GGA-PBEsol predicts that Au4Li4Ge (space group I4/mmm) has a lowest Γ-point phonon frequency excluding acoustic modes (imaginary reported as negative) of 42.02 cm⁻¹.
r²SCAN predicts that orthorhombic LaTiO3 (space group Pnma) (+1.6% uniaxial strain along [001], other dimensions held) has a density of states within about 0.4 eV of the Fermi energy of 0.499 states/eV per atom, an E_strained − E_unstrained of 2.493 meV atom⁻¹ and a stress along the uniaxial loading direction (positive for tension) of 4.439 GPa.